DFT results

With PBEsol+SOC, we obtain for Cs2RhCl2Br4 (I4/mmm) a D(E) averaged from about 0.2 eV below to about 0.2 eV above EF of 0.946 states/eV per atom, a largest atomic spin magnetic moment of 0.272 μ_B and a maximum on-site orbital magnetic moment (absolute value) of 0.102 μ_B.
Calculations on ScPt₃Ge (P4mm) with DFT (PBEsol) (remark: without LO-TO splitting) yield a highest phonon wavenumber at q = 0 (without LO–TO splitting) of 302 cm-1.
Calculations on BeZn3Se4 (P-43m) (-1.5% uniaxial strain along [001]) with MS-B86bl yield a CBM effective mass of 0.15 m_0.
Calculations on Co₆PtNi (C2/m) (uniaxial [100] strain of -1.2%) with hybrid DFT (HSE06) yield a D(E) averaged from about 0.2 eV below to about 0.2 eV above EF of 0.350 states/eV per atom, a spin polarization around the Fermi energy of -44.68 % and a largest atomic spin magnetic moment of 2.125 μ_B.
Calculations on NiSnCl₆ (R3̄) with DFT (r2SCAN) yield a volumetric mass density of 3.622 g/cc, a ⟨dNN⟩ of 2.418 Å, a lattice parameter a of 6.105 Å, a length of lattice vector c of 16.62 Å and a ⟨d⟩ from the Sn site to its 6 NNs of 2.467 Å.
With DFT (r2SCAN), we obtain for ZnTiGa₂ (P4/mmm) (with the lattice vectors of MgTiGa₂) a C13 of 40.07 GPa, a C33 of 170.8 GPa, a C44 of 44.97 GPa, a Poisson's ratio (Voigt–Reuss–Hill average) of 0.220, an aggregate compressional wave velocity VP of 4.759 km/s and a polycrystalline shear wave velocity of 2.852 km/s.
Calculations on KVO2 (C2/m) with PET-OMat-S (machine-learned potential) yield a volume of 13.0 Å³/atom.
With DFT (PBEsol), we obtain for Nb₄Ga₂BC (P312) a D(E) averaged from about 0.4 eV below to about 0.4 eV above EF of 0.362 states/eV per atom.
With hybrid DFT (HSE06), we obtain for MnPdP (P-62m) (remark: not the ground state) a D(E) averaged from about 0.2 eV below to about 0.2 eV above EF of 0.220 states/eV per atom, a spin polarization around the Fermi energy of 79.45 % and a largest atomic spin magnetic moment of 4.327 μ_B.
Calculations on V₄Ru₄Zn₃Cu (I4mm) with DFT (LDA) yield a D(E) averaged from about 0.4 eV below to about 0.4 eV above EF of 0.633 states/eV per atom.
Calculations on Hf₃NiRh₂ (P4/mmm) with MACE-MPA-0 (machine-learned potential) yield a formation energy from the elements of -0.74 eV/atom.
With HSE06+D3(BJ), we obtain for ScOF (Pmmn) a computed minimum vertical band gap of 6.518 eV.
Calculations on Ta₃Pd₂ (I4/mmm) with DFT (PBEsol) yield a volume of 16.4 Å³/atom.
With hybrid DFT (HSE06), we obtain for MgTaPd₂ (Cmmm) (remark: doubtful: it includes the strain energy of another functional's geometry) a formation energy from the elements of -0.52 eV/atom.
With hybrid DFT (HSE06), we obtain for Te (P3₁21) a computed minimum vertical band gap of 1.050 eV. In the lab, it shows a band gap of 0.33 eV (0 K).
Calculations on C₁₀H₉N₃ (P1̄) with optB88-vdW yield a CBM effective mass of 5.21 m_0.
Calculations on WSn₂ (Fddd) (with the lattice vectors of CrSn₂) with DFT (LDA) yield a D(E) averaged from about 0.4 eV below to about 0.4 eV above EF of 0.413 states/eV per atom.
Calculations on SnCdTeSe (P4/mmm) (under 2 GPa pressure) with hybrid DFT (HSE06) yield a D(E) averaged from about 0.2 eV below to about 0.2 eV above EF of 0.130 states/eV per atom.
Calculations on Mn₃Al₃SiGe₂ (Aem2) with DFT (r2SCAN) yield a CBM effective mass of 1.02 m_0.
Calculations on FeCo₃Ni₃ (R3m) with DFT (PBEsol) yield a volume of 10.5 Å³/atom.
With DFT (PBEsol), we obtain for Hf₂IrRhCo₂Ga₂ (P4̄m2) a volume of 14.5 Å³/atom.
Calculations on Nb₄Ni₃Rh₅ (Pm) with DFT (r2SCAN) yield a formation energy from the elements of -0.26 eV/atom.
Calculations on Sc₂VAsO₈ (I4̄) (uniaxial [001] strain of +1%) with hybrid DFT (HSE06) yield a volume of 10.4 Å³/atom.
With DFT (r2SCAN), we obtain for Ir₇Ge₃Si (P6̄m2) (with the lattice vectors of Pt₇Ge₃Si) a D(E) averaged from about 0.4 eV below to about 0.4 eV above EF of 0.711 states/eV per atom.